First-principles data

Crystal & System & Method & Remark & Transition level above valence band of monolayer MoS2 (+1/0) [eV] \\
\hline
O interstitial near the amorphous HfO$_{2}$/monolayer MoS$_{2}$ interface & at a depth of 5.5 Å in amorphous HfO$_{2}$ from interface 1, bonded to 1 Hf + 1 O for q = +1 and to 3 Hf for q = -2 & TASK & one site in one model; one charge is only metastable; the glass itself may hold the carrier; the same calculation in HSE06 missed its lab check & -0.19 \\